Calculated properties

Calculations on TcPtO4 (P21/c) with PBEsol yield a D(E) averaged from about 0.4 eV below to about 0.4 eV above EF of 0.532 states/eV per atom.

Calculations on a gold dopant on a copper site (Au_Cu) in RuCo5Cu2 (P-6m2) (25% Au) with r2SCAN yield a D(E) averaged from about 0.4 eV below to about 0.4 eV above EF of 0.824 states/eV per atom, an electron spin polarization in an energy window around EF of -48.82 %, a M_tot per cell of 19.96 μB and a largest single-site spin moment (m_max) of 1.952 μB.